{"compound": "methylated a-SiO2 representing SiOCH, with surface densities of 2.8 nm⁻² for Si-CH3 and 1.4 nm⁻² for OH", "system": "reaction [C4H9O3P]H* + RuCp2 → [C4H9O3P]Ru(C5H5)* + CpH (RuCp2 = bis(cyclopentadienyl)ruthenium) at a full inhibitor layer of butylphosphonic acid (bound by BuPO3H2 + OH* → PC4H10O3* + H2O; 0.7 per nm²), 1.45 nm² supercell", "method": "optB88-vdW//r²SCAN+rVV10", "remark": "not checked against measurements; one patch of a glass that a learned potential made; the slab may have a lower form", "apparent barrier (transition state vs. separated reactants) [eV]": 1.15, "activation barrier from the adsorbed state [eV]": 2.08, "reaction energy before product desorption, relative to the separated reactants [eV]": 0.18, "reaction energy to the fully separated products, referenced to the separated reactants [eV]": 1.49}